compound	space group	case	experiment	theory	result
As₂Se₃	R-3m, No. 166	-	As2Se3 (amorphous): refractive index 2.78 (at 8000 nm); As2Se3 (phase not stated): electronic permittivity 8.8 (along c, 300 K)	HSE06 hybrid DFT	high-frequency dielectric constant 25.1; optical refractive index 5.01; birefringence Δn 1.868; below-gap reflectance 0.445; clamped-ion polarisability 24.5 Å³ per formula unit
Na₂S₂O₇	P-1, No. 2	electrons as charge carriers	-	HSE06 with spin–orbit coupling	Seebeck coefficient at 600 K and a carrier concentration of 1e+18 cm⁻³ -507 μV K⁻¹; Seebeck coefficient at 600 K and a carrier concentration of 1e+19 cm⁻³ -311 μV K⁻¹; Seebeck coefficient at 600 K and a carrier concentration of 1e+20 cm⁻³ -134 μV K⁻¹
CuS₂F	C222₁, No. 20	-	-	r²SCAN+rVV10	S–S nearest-neighbor distance 1.93 Å; nearest-neighbour Cu–F distance 1.97 Å
ScAlCO	P6₃mc, No. 186	-	-	r2SCAN meta-GGA	mean phonon frequency ⟨ω⟩ for Sc atoms 266 cm^-1; mean phonon frequency ⟨ω⟩ for Al atoms 395 cm^-1; mean phonon frequency ⟨ω⟩ for C atoms 597 cm^-1; mean phonon frequency ⟨ω⟩ for O atoms 440 cm^-1